First-principles data

formula & space group & system & functional & remark & mean transverse strain [%] \\
\hline
strontium cobalt phosphide SrCo$_2$P$_2$ & I4/mmm & +1.6% uniaxial strain along [001] & PBEsol & doubtful & -0.570 \\